Task: estimate the PET-MAD-S 1.6+D3(BJ) (machine-learned potential) result for 1T-HfSe₂ (biaxially strained by -3% in the (0001) plane).
Answer: strain energy 20.40 meV/atom and mean in-plane normal stress in the tension-positive convention -4.587 GPa

Q: What does PET-MAD-S 1.6+D3(BJ) (machine-learned potential) give for Hf₂SrBaO₆ (P4/mmm) (+3% biaxial strain in (001), no Poisson relaxation)?
A: The strain energy is 30.94 meV/atom and the mean in-plane normal stress in the tension-positive convention is 10.89 GPa.

Task: estimate the r²SCAN result for Sr2MgWO6 (I4/m) (-2% biaxial strain in the (001) plane).
Answer: strain energy 8.064 meV/atom and mean in-plane normal stress in the tension-positive convention -5.363 GPa

Q: What does PBE+D3(BJ) give for W₃NbS₅Se₃ (Pm) (biaxially strained by +0.75% in the (001) plane)?
A: The strain energy is 1.424 meV/atom and the mean in-plane normal stress in the tension-positive convention is 1.831 GPa.

Task: estimate the PBE+D3(BJ) result for Pt₃TaSe₈ (P2/m) (biaxially strained by +2.4% in the (100) plane).
Answer: strain energy 9.253 meV/atom and mean in-plane normal stress in the tension-positive convention 2.974 GPa

Task: estimate the GGA-PBE result for In5AlP6 (Pm) (-0.5% biaxial strain in the (001) plane).
Answer: strain energy 0.561 meV/atom and mean in-plane normal stress in the tension-positive convention -0.692 GPa

Q: What does GFN1-xTB (tight binding) give for CdZnGa4O8 (F-43m) (+2% uniaxial strain along [001])?
A: The strain energy is 0.766 meV/atom and the uniaxial stress (+ tensile, − compressive) is 1.059 GPa.

Q: What does PET-OMAD-S+D3(BJ) (machine-learned potential) give for Zr₃N₂O₃ (Cmc2₁) (-2.25% biaxial strain in (001), no Poisson relaxation)?
A: The strain energy is 21.27 meV/atom and the mean in-plane normal stress in the tension-positive convention is -11.41 GPa.

Q: What does r²SCAN give for inverse Heusler AlCoMn₂ (biaxially strained by +2.4% in the (001) plane) (remark: doubtful)?
A: The strain energy is 5.667 meV/atom and the mean in-plane normal stress in the tension-positive convention is 3.296 GPa.

Task: estimate the MACE-MPA-0 (machine-learned potential) result for ordered WGe₀.₅Si₁.₅ (Amm2) (-1% [100] uniaxial strain).
Answer: strain energy 2.288 meV/atom and uniaxial stress (+ tensile, − compressive) -5.292 GPa

Q: What does PET-OMAD-S (machine-learned potential) give for GaInPSb (Pm) (-2.25% [100] uniaxial strain)?
A: The strain energy is 1.919 meV/atom and the uniaxial stress (+ tensile, − compressive) is -1.006 GPa.

Q: What does PET-OMat-S (machine-learned potential) give for ScAl2N3 (P3m1) (+2% biaxial strain in the (0001) plane, other dimensions held)?
A: The strain energy is 11.46 meV/atom and the mean in-plane normal stress in the tension-positive convention is 7.324 GPa.

Task: estimate the GGA-PBE result for AlGaIn₂N₄ (Pm) (shear strain of +3.6% between the [001] and [010] directions).
Answer: strain energy 3.789 meV/atom and shear stress component 2.508 GPa

Q: What does CHGNet 0.3.0 (machine-learned potential) give for Sn₅SSeTe₃ (I4mm) (biaxially strained by +1% in the (110) plane)?
A: The strain energy is 0.378 meV/atom and the mean in-plane normal stress in the tension-positive convention is 0.203 GPa.

Q: What does PBEsol+D3 give for Ge3SiO8 (C2/m) (-1.6% uniaxial strain along [100])?
A: The strain energy is 1.111 meV/atom and the uniaxial stress (+ tensile, − compressive) is -2.564 GPa.

Task: estimate the MACE-MPA-0 (machine-learned potential) result for SnLiSr (P6₃/mmc) (biaxially strained by +1% in the (0001) plane).
Answer: strain energy 1.327 meV/atom and mean in-plane normal stress in the tension-positive convention 0.724 GPa

Q: What does SevenNet-l3i5 (machine-learned potential) give for MoTiHf₂Si₄ (Pm) (biaxially strained by +1% in the (001) plane)?
A: The strain energy is 2.003 meV/atom and the mean in-plane normal stress in the tension-positive convention is 2.006 GPa.

Q: What does MACE-MPA-0+D3(BJ) (machine-learned potential) give for SrMg2N2 (P-3m1) (-2.4% biaxial strain in the (0001) plane)?
A: The strain energy is 11.93 meV/atom and the mean in-plane normal stress in the tension-positive convention is -5.894 GPa.

Task: estimate the CHGNet 0.3.0 (machine-learned potential) result for GeSiO4 (I41md) (-1% biaxial strain in the (001) plane).
Answer: strain energy 2.178 meV/atom and mean in-plane normal stress in the tension-positive convention -4.027 GPa

Task: estimate the GGA-PBEsol result for TlCu₂LaBa₂O₇ (Pmm2) (-0.5% [001] uniaxial strain).
Answer: strain energy 0.166 meV/atom and uniaxial stress (+ tensile, − compressive) -0.615 GPa

Task: estimate the SevenNet-0 (machine-learned potential) result for PdCo₅ (R32) (-3% [11̄00] uniaxial strain).
Answer: strain energy 4.333 meV/atom and uniaxial stress (+ tensile, − compressive) -4.255 GPa

Q: What does MACE-MPA-0 (machine-learned potential) give for η2-CuAl (+4.5% [001] uniaxial strain)?
A: The strain energy is 11.15 meV/atom and the uniaxial stress (+ tensile, − compressive) is 5.372 GPa.

Q: What does GGA-PBE give for ZrTi₂Ba₃O₉ (Cmmm) (biaxially strained by -2.4% in the (001) plane)?
A: The strain energy is 17.51 meV/atom and the mean in-plane normal stress in the tension-positive convention is -8.711 GPa.

Task: estimate the PET-OMat-S (machine-learned potential) result for WNi (Pmm2) (biaxially strained by -1% in the (001) plane).
Answer: strain energy 2.851 meV/atom and mean in-plane normal stress in the tension-positive convention -3.387 GPa